Within r2SCAN+SOC, LaCoP (P6_3/mmc) is found to have an orbital moments (spins along c, La) of -0.002 μB and an orbital moments (spins along a, La) of -0.013 μB. Within r2SCAN+SOC, K2CrAs2 (Ibam) is found to have an orbital moments (spins along a, Cr) of -0.008 μB, an orbital moments (spins along a, As) of 0.016 μB, an orbital moments (spins along b, Cr) of -0.007 μB and an orbital moments (spins along b, As) of 0.015 μB. Within r2SCAN+SOC, NbVO4 (C2/c) is found to have an orbital moments (spins along [1 0.04 0.57], V) of -0.031 μB and an orbital moments (spins along [0.28 −0.13 1], V) of -0.032 μB. Within r2SCAN+SOC, FePt5Ga2 (Cmmm) is found to have an orbital moments (spins along b, Fe) of 0.028 μB and an orbital moments (spins along c, Fe) of 0.039 μB. Within r2SCAN+SOC, MnNb4S8 (P6_3/mmc) is found to have an orbital moments (spins along c, Mn) of 0.006 μB and an orbital moments (spins along a, Mn) of 0.011 μB. Within r2SCAN+SOC, Mg6MnN5 (P6_3/mcm) is found to have an orbital moments (spins along c, Mn) of -0.001 μB and an orbital moments (spins along a, Mn) of 0.002 μB. MnSc2Se4 (C2/m) was studied in r2SCAN+SOC, where its orbital moments (spins along b, Mn) equals 0.014 μB and its orbital moments (spins along [−0.05 0 1], Mn) equals 0.014 μB. Within r2SCAN+SOC, Mn2Pd5Ga (Pbam) is found to have an orbital moments (spins along c, Mn) of 0.012 μB and an orbital moments (spins along a, Mn) of 0.013 μB.